Computed values

With r²SCAN, we obtain for a (20-1)-oriented surface of W3Al2GeSi3 (space group C2, No. 5) a γ_surf of 2.06 J/m2. With PBEsol, we obtain for a single selenium impurity atom in Ta2VC2 (space group R-3m, No. 166) an E_sol(Se_C) of 2.37 eV, a solution energy of Se on the C site at saturation of 3.49 eV and a Se_C defect relaxation volume ΔV_rel of 12.0 Å3. Calculations on a (211)-oriented surface of Nb4V2Si5 (space group Ibam, No. 72) with r²SCAN yield a γ_surf of 2.42 J/m2. With r²SCAN, we obtain for Sr3In3Ga2 (space group Cmcm, No. 63) a formation energy from the elements of -0.57 eV/atom.